crystal; symmetry; system; theory; result
orthorhombic Ga2Nd2CaO7; Cmc2_1, No. 36; (100) slab; r2SCAN meta-GGA; surface energy per unit area 1.13 J/m2
monoclinic GeWO4; P2_1/c, No. 14; -; r2SCAN meta-GGA; "elastic shear modulus 46 GPa; tensile modulus 113 GPa"
Ba4Bi2Se; I-42d; -; r2SCAN, with the LDA for the positron; bulk positron lifetime 243 ps
trigonal Cu6BN; P-3m1, No. 164; -; r2SCAN meta-GGA; net magnetization 0.00 μB per atom
orthorhombic Sn2K6SiS9; Pnma, No. 62; (011) slab; r2SCAN meta-GGA; surface energy per unit area 0.23 J/m2
tetragonal PbVNi2; I4/mmm, No. 139; (001) slab, slab: large; r2SCAN meta-GGA; "E_ad of H using r²SCAN -0.38 eV; adsorption energy of OH calculated with the r²SCAN functional 0.66 eV; E_ads(H) − E_ads(OH) (r²SCAN) -1.04 eV"
orthorhombic SnHfO4; P2_12_12, No. 18; (012) slab; r2SCAN meta-GGA; surface energy per unit area 1.66 J/m2
Ni7PtGa16S32; C2/m; -; r2SCAN+rVV10; "largest atomic magnetic moment 1.41 Bohr magnetons; μ_0M 0.00 T; energy of the lowest non-ferromagnetic order relative to the ferromagnetic state -16 meV per magnetic atom"